MgCd2Zn4Te7 [R3m], at 1 GPa by AK13 → theoretical lowest direct bandgap 1.949 eV
CsCl-type CoSi, (111)-layered antiferromagnetic order by PBEsol → net magnetic moment μ 0.00 Bohr magnetons per atom
chalcopyrite ZnGeAs2 [I-42d] by GW (G₀W₀@HSE06) → theoretical band gap 1.31 eV; vs observed: band gap 1.15 eV (chalcopyrite, at Γ)
PtGa2SnO6 [R3] by r2SCAN → enthalpy of formation -1.33 eV atom⁻¹